| Formula | Space group | Method | Energy above the ground-state hull [meV/atom] | Cohesive energy [eV atom⁻¹] | Volumetric mass density [g/cm3] | ΔE<sub>f</sub> with SOC [eV atom⁻¹] |
|---|---|---|---|---|---|---|
| Tl<sub>2</sub>PbHfS<sub>4</sub> | C2/c | r²SCAN+rVV10 | 0.0 | 4.41 | 7.59 | -0.987 |